First-principles data

compound	space group	case	observed	theory	remark	result
Cd₃Se₂Te₄Zn₃	P3m1, No. 156	Ga replacing Cd (site 1 of 3), site fraction 1/12	-	HSE06 hybrid DFT	-	calculated highest occupied to lowest unoccupied eigenvalue gap 0.000 eV
HfMg₄O₈Sn	F-43m, No. 216	Bi replacing Sn, site fraction 1/4	-	PET-OMat-S (machine-learned potential)	-	substitution energy E_sub 2.27 eV
C₇Hf₆Nb	R-3m, No. 166	neutral Hf vacancy defect (site 1 of 3), 42-atom supercell	-	DFT (PBEsol)	-	near-Fermi-level density of states (DOS, window half-width ≈ 0.4 eV) 0.219 states/eV per atom
Na2LiCa6N3Se3	C2/m	-	-	PET-OMAD-S (machine-learned potential)	-	E_form -1.16 eV/atom
zinc aluminum telluride	P-42m, No. 111	Ni replacing Al, site fraction 1/8	-	DFT (PBEsol)	doubtful: the moment doesn't fit the electron count, so bands are partly filled on this k-mesh	net spin magnetization integrated over the cell 1.897 Bohr magnetons; maximum local spin moment 0.843 Bohr magnetons
aluminum	P31m, No. 157	substitutional Hg atom (site 1 of 4), site fraction 1/54	-	DFT (PBEsol)	-	unit cell dimension a 7.800 Å; unit-cell parameter c 2.847 Å; average distance from the dopant site to its 11 nearest neighbors 2.852 Å; per-atom volume change ΔV/V0 0.659 %
BaSr2Sc2O6	I4/mmm	-	-	HSEsol	-	calculated minimum direct band gap 3.283 eV; hole conductivity effective mass (directional harmonic mean) 1.263 m_0
Sn2ZrF8	C2/m	sheet, 2 layers	-	SCAN+rVV10	-	electron affinity 2.22 eV
Ca3BPO3	P63/mmc	neutral P interstitial, 48-atom cell	-	r2SCAN meta-GGA	-	net spin magnetization integrated over the cell 1 Bohr magnetons; maximum local spin moment 0.176 Bohr magnetons
Mo3VTe8	P-6m2	neutral Mo vacancy (site 1 of 2), 36-atom cell	-	r²SCAN+rVV10	-	mean outward NN displacement Δr around the defect -0.020 Å; largest host-atom relaxation distance 0.021 Å
Hf₂NTi	Immm, No. 71	-	-	r2SCAN meta-GGA	-	mean atomic volume 16.2 Å3/atom
IrCu2Al3	P4/mmm	neutral Cu vacancy, 24-atom cell	-	r2SCAN meta-GGA	-	mean outward NN displacement Δr around the defect -0.034 Å; largest host-atom relaxation distance 0.078 Å
Ca2YCu2	P4/mbm	neutral Y vacancy, 30-atom cell	-	r2SCAN meta-GGA	-	near-Fermi-level density of states (DOS, window half-width ≈ 0.4 eV) 0.699 states/eV per atom
Ge₃Si₇Sn₂	Pm, No. 6	neutral Si vacancy defect (site 1 of 7), 24-atom supercell	-	HSE06 hybrid DFT	-	calculated highest occupied to lowest unoccupied eigenvalue gap 0.000 eV
Pb₅S₂SeTe₂	C2/m, No. 12	(010) surface plane, thickness t = 4.4 Å	-	HSE06 hybrid DFT	-	valence band maximum below the vacuum level 5.00 eV
PtPdAgB	R3m	neutral Pt vacancy, 28-atom cell, from the pure elements	-	mBEEF	doubtful: it includes the strain energy of another functional's geometry	formation enthalpy 1.29 eV
Ag₃Au₁₂Cu	P4/mmm, No. 123	neutral Cu antisite on the Ag site (site 2 of 2), 32-atom supercell	-	BEEF-vdW	-	near-Fermi-level density of states (DOS, window half-width ≈ 0.4 eV) 0.289 states/eV per atom
CdHg₂MgSe₄	I-42m, No. 121	Zn replacing Cd, site fraction 1/4	-	DD-PBE0+SOC	-	calculated widest DOS gap near the Fermi level EF 0.876 eV; calculated highest occupied to lowest unoccupied eigenvalue gap 0.876 eV
Ag₃CoCu₂	P3m1, No. 156	-	-	DFT-LDA	-	magnetic moment 0.00 Bohr magnetons per atom
ScZrRuIr	F-43m	(110) surface, 4.5 Å film	-	PBEsol+DMFT	-	largest paramagnetic-state d-shell local moment at long times 0.068 Bohr magnetons; largest unscreened (instantaneous) d-shell local moment 1.479 Bohr magnetons; mass enhancement m*/m 1.049
Mg6CuGa2	P-62m	neutral Mg vacancy (13-fold site), 27-atom cell, from the pure elements	-	vdW-DF2	doubtful: it includes the strain energy of another functional's geometry	formation enthalpy 0.18 eV
Hg₃MnSe₄	P-43m, No. 215	-	-	PBEsol+DMFT	-	largest paramagnetic-state d-shell local moment at long times 4.546 Bohr magnetons; largest unscreened (instantaneous) d-shell local moment 4.587 Bohr magnetons
iron(II) niobate	C2/m, No. 12	-	FeNb2O6 (Pbcn): ordered moment = 3.87 μB (for Fe, 4.2 K)	DFT (PBEsol)	-	maximum local spin moment 3.333 Bohr magnetons
NiPd₂Sc₃	P-3m1, No. 164	(10-10) surface plane, thickness t = 11.8 Å	-	r2SCAN meta-GGA	-	electron work function 3.32 eV
GeLa₆S₂Te₃	C2/m, No. 12	I replacing Te (site 2 of 2), site fraction 1/9	-	HSE06 hybrid DFT	-	substitution energy E_sub 0.90 eV
Ag₂Al₂S₂SeTe	P1, No. 1	-	-	WC	doubtful: it includes the strain energy of another functional's geometry	enthalpy of mixing ΔH_mix from the Cc end members AgAlSTe and AgAlSSe 4.977 meV/atom
indium antimonide	-	Rh replacing In, site fraction 1/16	-	HSE06 hybrid DFT	doubtful: a hybrid seldom loses a moment, so this one has probably kept a false state from its start	net spin magnetization integrated over the cell 0.000 Bohr magnetons; maximum local spin moment 0.000 Bohr magnetons
AsIn₂P	P3m1, No. 156	neutral P vacancy defect, 36-atom supercell	-	BLYP	doubtful	net spin magnetization integrated over the cell 0.206 Bohr magnetons; maximum local spin moment 0.015 Bohr magnetons
Ba3SiO5	I4/mcm	Cd substituting for Si, 1 in 4	-	r2SCAN meta-GGA	-	substitution energy E_sub 10.67 eV
Al₆As₃Ga₁₂N₁₃O₂	P3, No. 143	large pair separation	-	r2SCAN meta-GGA	-	shortest O–O distance 5.862 Å
As₂RhSi₃	P1, No. 1	Pd replacing Rh (site 2 of 2), site fraction 1/6	-	HSE06 hybrid DFT	-	substitution energy E_sub 1.39 eV
Ca₅Mg	P-6m2, No. 187	neutral Ca vacancy defect (site 2 of 3), 24-atom supercell	-	r²SCAN+D3(BJ)	-	near-Fermi-level density of states (DOS, window half-width ≈ 0.4 eV) 1.082 states/eV per atom